Q: What does MACE-MPA-0 (machine-learned potential) give for Mn₂SnS₄ (Cmmm) ([010], [100] shear strain component = +0.75%)?
A: The strain energy per atom is 0.128 meV/atom and the shear stress τ is 0.269 GPa.